When orthorhombic Mn-Fe-Al compound MnFe6Al5 (No. 65) is calculated with PBEsol, the lattice constant a is 4.000 Å, the lattice constant b is 11.99 Å, the lattice constant c is 5.647 Å, the density is 6.436 g/cm³, the mean distance to the nearest neighbour is 2.428 Å and the shortest distance between two atoms is 2.420 Å.
We ran HSE12s on tetragonal yttrium iridium palladium carbide Y2IrPdC (No. 123) and found that its density of states within about 0.4 eV of the Fermi level is 0.342 states/eV per atom.
When a sheet of trigonal Y2GeCl2 (No. 164) (2-layer slab) is calculated with HSE06+D3, the ionization potential is 4.48 eV.
We ran vdW-DF-cx on In substituting for Si (site 2 of 2) in tetragonal MgBeSi2As4 (No. 82) (on 1 of 10 sublattice sites) and found that its computed widest gap near the Fermi level is 1.129 eV and its computed gap between filled and empty levels is 0.000 eV.
When orthorhombic CaVO3 is calculated with PET-OMat-S (machine-learned potential), the volume is 11.3 Å³ per atom.
We ran HSE06 on Ta5Rh (P4/mmm) and found that its density of states within about 0.2 eV of the Fermi level is 0.638 states/eV per atom.
We ran PBEsol on Br substituting for O (site 4 of 4) in monoclinic barium vanadium oxide Ba2VO4 (No. 14) (on 1 of 16 sublattice sites) and found that its density of states within about 0.4 eV of the Fermi level is 0.340 states/eV per atom, its spin polarisation near the Fermi level is 83.76 % and its net spin moment of the cell is 5 μB.
When a neutral La-on-Rh antisite in La4Rh (I41/amd) (30-atom cell) is calculated with rev-vdW-DF2, the density of states within about 0.4 eV of the Fermi level is 1.176 states/eV per atom.
We ran HSE06 on Pb substituting for In (site 2 of 2) in tetragonal indium gallium aluminum antimonide In3Ga2AlSb6 (No. 115) (on 1 of 6 sublattice sites) and found that its computed gap between filled and empty levels is 0.000 eV.
We ran MACE-MPA-0 (machine-learned potential) on the (10-10) surface of trigonal nickel zinc germanide Ni2Zn2Ge (No. 164) (3.4 Å slab) and found that its surface energy is 1.43 J/m².
We ran PBEsol on Ta4VCrFe2 (P4/mmm) and found that its net moment is 0.02 μB per atom.
We ran PBEsol on orthorhombic thallium iron bromide TlFeBr4 (No. 52) (remark: not the ground state) and found that its energy of formation is -0.72 eV per atom.
We ran LDA on the (100) surface of BeZnSn2As4 (I-4) (5.7 Å film) and found that its ionization potential is 4.67 eV.
We ran HSE06 on S substituting for N (site 4 of 6) in monoclinic titanium vanadium tungsten nitride TiVW4N6 (No. 6) (on 1 of 12 sublattice sites) and found that its density of states within about 0.4 eV of the Fermi level is 0.357 states/eV per atom.
We ran PBEsol on Rh substituting for Co in hexagonal manganese cobalt germanide MnCoGe (No. 194) (on 1 of 12 sublattice sites) and found that its lattice constant a is 4.041 Å, its lattice constant c is 5.040 Å, its mean distance from the doped site to its 11 nearest neighbours is 2.591 Å and its change in volume per atom is 1.390 %.
We ran r2SCAN+SOC on rhombohedral InAl3P2Sb2 (No. 160) (remark: doubtful: it includes the strain energy of another functional's geometry) and found that its energy of formation is -0.38 eV per atom.